Calculated properties

Formula	Case	Method	Remark	Result
reaction Rh(EtCp)(CO)2* → Rh(CO)2* + (EtCp)* on Rh(111) precovered with 7.6 CO per nm²	lateral cell area: 1.57 nm²	harmonic transition-state theory on optB88-vdW//rev-vdW-DF2	the same calculation in rev-vdW-DF2 missed its lab check on clean surfaces' barriers; only an estimate, as no saddle converged; may be too fast, as any rise to the separated fragments isn't counted	log10 of the forward rate constant in s⁻¹ (200 °C) -14.6; log10 of the forward rate constant in s⁻¹ (300 °C) -9.4; log10 of the forward rate constant in s⁻¹ (400 °C) -5.7
the reaction COOH* → COH* + O* on Ir(100)	-	harmonic transition-state theory on RPBE//rev-vdW-DF2	-	log10 of the forward rate constant in s⁻¹ (200 °C) 2.6; log10 of the forward rate constant in s⁻¹ (300 °C) 4.4; log10 of the forward rate constant in s⁻¹ (400 °C) 5.6; log10 of the backward rate constant in s⁻¹ (300 °C, per site at unit coverages) 6.5
bond-breaking step HCHO* → CH2* + oxygen adatom on molybdenum (110) with a preadsorbed PF3 density of 3.6 nm⁻²	lateral cell area: 1.12 nm²	harmonic transition-state theory on RPBE//rev-vdW-DF2	-	log10 of the forward rate constant in s⁻¹ (200 °C) 9.5; log10 of the forward rate constant in s⁻¹ (300 °C) 10.2; log10 of the forward rate constant in s⁻¹ (400 °C) 10.7; log10 of the backward rate constant in s⁻¹ (300 °C, per site at unit coverages) -6.2
reaction CH3C(CH2)CH2* → tmm* + H* on Hf/N-terminated HfN(100)	tmm: trimethylenemethane	harmonic transition-state theory on RPBE//rev-vdW-DF2	-	log10 of the forward rate constant in s⁻¹ (200 °C) 0.9; log10 of the forward rate constant in s⁻¹ (300 °C) 3.0; log10 of the forward rate constant in s⁻¹ (400 °C) 4.5; log10 of the backward rate constant in s⁻¹ (300 °C, per site at unit coverages) 0.8
reaction CH3C* → CH3* + C* on Al/Cu-terminated η2-CuAl(001) (axes b < c < a)	-	harmonic transition-state theory on r2SCAN+rVV10//rev-vdW-DF2	the same calculation in rev-vdW-DF2 missed its lab check on barriers	log10 of the forward rate constant in s⁻¹ (200 °C) -7.9; log10 of the forward rate constant in s⁻¹ (300 °C) -4.3; log10 of the forward rate constant in s⁻¹ (400 °C) -1.7; log10 of the backward rate constant in s⁻¹ (300 °C, per site at unit coverages) -1.5
*RuO3 → *RuO2 + *O on the Al/Ru-terminated RuAl(110) facet	-	harmonic transition-state theory on rev-vdW-DF2	this method missed its lab check on barriers; the barrier may be far too high, as the top wasn't joined to the reactant; no saddle, as the path falls straight to the products	log10 of the forward rate constant in s⁻¹ (200 °C) 8.4; log10 of the forward rate constant in s⁻¹ (300 °C) 9.1; log10 of the forward rate constant in s⁻¹ (400 °C) 9.6; log10 of the backward rate constant in s⁻¹ (300 °C, per site at unit coverages) 3.8; log10 of the reaction probability per collision from the gas (300 °C) 0.0
dissociation of adsorbed RuOF4 into adsorbed RuOF3 and F on H-precovered Ru(0001) (11.8 H atoms per nm²)	lateral cell area: 1.02 nm²	harmonic transition-state theory on rev-vdW-DF2	this method missed its lab check on clean surfaces' barriers; may be too fast, as any rise to the separated fragments isn't counted	log10 of the forward rate constant in s⁻¹ (200 °C) 12.2; log10 of the forward rate constant in s⁻¹ (300 °C) 12.3; log10 of the forward rate constant in s⁻¹ (400 °C) 12.5; log10 of the reaction probability per collision from the gas (300 °C, if the layer doesn't block it) 0.0
step in which adsorbed cyclo[CH2CH2CH2CH2CH] gives up H to the Al-terminated ZrAl3(110) surface of the D0_23 phase, leaving cyclo[CH2CH2CH2CHCH]*	-	harmonic transition-state theory on r2SCAN+rVV10//rev-vdW-DF2	the same calculation in rev-vdW-DF2 missed its lab check on barriers	log10 of the forward rate constant in s⁻¹ (200 °C) 3.6; log10 of the forward rate constant in s⁻¹ (300 °C) 5.2; log10 of the forward rate constant in s⁻¹ (400 °C) 6.3; log10 of the backward rate constant in s⁻¹ (300 °C, per site at unit coverages) 5.0
the reaction Ni(dmap)2* → Ni(CH3N(CH3)CH2C(CH3)O)(dmap)* + H* on Al/Ni-terminated NiAl(110) precovered with 4.9 C2H5 per nm²	1.64 nm² cell, dmap: 1-dimethylamino-2-propoxide	harmonic transition-state theory on RPBE//rev-vdW-DF2	the barrier may be too high, as the path starts above the reactants' lowest state; may be too fast, as any rise to the separated fragments isn't counted; the reactant is unbound in this method, so this means little	log10 of the forward rate constant in s⁻¹ (200 °C) -11.7; log10 of the forward rate constant in s⁻¹ (300 °C) -7.4; log10 of the forward rate constant in s⁻¹ (400 °C) -4.4
Si2H6* dissociation to SiH3SiH2* and H* on the Ni/Si-terminated NiSi(111) surface at a preadsorbed CO coverage of 8.6 nm⁻²	lateral cell area: 1.16 nm²	harmonic transition-state theory on optB88-vdW//rev-vdW-DF2	the same calculation in rev-vdW-DF2 missed its lab check on clean surfaces' barriers; the surface itself rearranges; the layer rearranges into a higher form than its reference, and a lower one may exist	log10 of the forward rate constant in s⁻¹ (200 °C) -1.6; log10 of the forward rate constant in s⁻¹ (300 °C) 0.7; log10 of the forward rate constant in s⁻¹ (400 °C) 2.4; log10 of the backward rate constant in s⁻¹ (300 °C, per site at unit coverages) 3.6; log10 of the reaction probability per collision from the gas (300 °C, if the layer doesn't block it) -10.9
dissociation of adsorbed MoBr4 into adsorbed MoBr3 and Br on H-covered, Si-terminated tetragonal MoSi2(112) (7.3 H nm⁻²)	lateral cell area: 1.24 nm²	harmonic transition-state theory on optB88-vdW//rev-vdW-DF2	the same calculation in rev-vdW-DF2 missed its lab check on clean surfaces' barriers; the surface itself rearranges; the layer rearranges into a higher form than its reference, and a lower one may exist; may be too fast, as any rise to the separated fragments isn't counted	log10 of the forward rate constant in s⁻¹ (200 °C) 11.8; log10 of the forward rate constant in s⁻¹ (300 °C) 11.9; log10 of the forward rate constant in s⁻¹ (400 °C) 12.0; log10 of the reaction probability per collision from the gas (300 °C, if the layer doesn't block it) 0.0
SiBr2CH3* → CH3* + SiBr2* on W(110)	-	harmonic transition-state theory on rev-vdW-DF2	this method missed its lab check on barriers; the barrier may be far too high, as the path may not begin at the reactant's lowest pose; only an estimate, as no saddle converged; a reactant or product has no intact minimum; further bonds break past the saddle	log10 of the forward rate constant in s⁻¹ (200 °C) -4.5; log10 of the forward rate constant in s⁻¹ (300 °C) -1.4; log10 of the forward rate constant in s⁻¹ (400 °C) 0.7
SiH4* + Cl* → SiH3* + HCl* step on Si-terminated NbSi2(10-12) bearing a Cl precoverage of 9.1 atoms per nm²	lateral cell area: 1.53 nm²	harmonic transition-state theory on optB88-vdW//rev-vdW-DF2	the same calculation in rev-vdW-DF2 missed its lab check on clean surfaces' barriers; the surface itself rearranges; an adsorbed state may be short-lived; the layer rearranges into a higher form than its reference, and a lower one may exist; the layer has a lower arrangement that the search missed; the barrier may be too high, as the path starts above the reactants' lowest state; the search may have missed a lower arrangement of the layer; may include a further rebuilding of the surface	log10 of the forward rate constant in s⁻¹ (200 °C, per site at unit coverages) -21.2; log10 of the forward rate constant in s⁻¹ (300 °C, per site at unit coverages) -15.7; log10 of the forward rate constant in s⁻¹ (400 °C, per site at unit coverages) -11.7
the reaction Al(CH3)2Cl* → Al(CH3)Cl* + CH3* on Al/Cu-terminated θ-CuAl2(101)	-	harmonic transition-state theory on r2SCAN+rVV10//rev-vdW-DF2	the same calculation in rev-vdW-DF2 missed its lab check on barriers	log10 of the forward rate constant in s⁻¹ (200 °C) 7.6; log10 of the forward rate constant in s⁻¹ (300 °C) 8.4; log10 of the forward rate constant in s⁻¹ (400 °C) 9.0; log10 of the backward rate constant in s⁻¹ (300 °C, per site at unit coverages) 7.9; log10 of the reaction probability per collision from the gas (300 °C) 0.0
SiH2Cl2* dissociation to SiHCl2* + H* on the (111) face of Si-terminated CoSi2 carrying 3.6 CO per nm²	lateral cell area: 1.12 nm²	harmonic transition-state theory on optB88-vdW//rev-vdW-DF2	the same calculation in rev-vdW-DF2 missed its lab check on clean surfaces' barriers	log10 of the forward rate constant in s⁻¹ (200 °C) 2.9; log10 of the forward rate constant in s⁻¹ (300 °C) 4.5; log10 of the forward rate constant in s⁻¹ (400 °C) 5.6; log10 of the backward rate constant in s⁻¹ (300 °C, per site at unit coverages) 2.6; log10 of the reaction probability per collision from the gas (300 °C, if the layer doesn't block it) -6.6
N2H4(ads) → NH2NH(ads) + H(ads) on the Pt(111) surface	-	harmonic transition-state theory on rev-vdW-DF2	this method missed its lab check on barriers	log10 of the forward rate constant in s⁻¹ (200 °C) 5.1; log10 of the forward rate constant in s⁻¹ (300 °C) 6.2; log10 of the forward rate constant in s⁻¹ (400 °C) 7.0; log10 of the backward rate constant in s⁻¹ (300 °C, per site at unit coverages) 6.1; log10 of the reaction probability per collision from the gas (300 °C) 0.0
reaction Al(N(CH3)2)(EtCp)* → Al(EtCp)* + N(CH3)2* on Al-terminated Ni2Al3(10-11)	-	harmonic transition-state theory on rev-vdW-DF2	this method missed its lab check on barriers	log10 of the forward rate constant in s⁻¹ (200 °C) 5.8; log10 of the forward rate constant in s⁻¹ (300 °C) 7.1; log10 of the forward rate constant in s⁻¹ (400 °C) 8.0; log10 of the backward rate constant in s⁻¹ (300 °C, per site at unit coverages) 5.8
reaction Ti(N(CH3)2)3(Cp)* → Ti(cyclo[CCHCHCHCH])(N(CH3)2)3* + H* on Si-terminated C54-TiSi2(111) precovered with 8.8 Si per nm²	lateral cell area: 1.82 nm²	harmonic transition-state theory on RPBE//rev-vdW-DF2	the search may have missed a lower arrangement of the layer; the barrier may be too low, as DFT didn't follow the whole path; may be too fast, as any rise to the separated fragments isn't counted; the reactant is unbound in this method, so this means little	log10 of the forward rate constant in s⁻¹ (200 °C) -0.8; log10 of the forward rate constant in s⁻¹ (300 °C) 1.6; log10 of the forward rate constant in s⁻¹ (400 °C) 3.3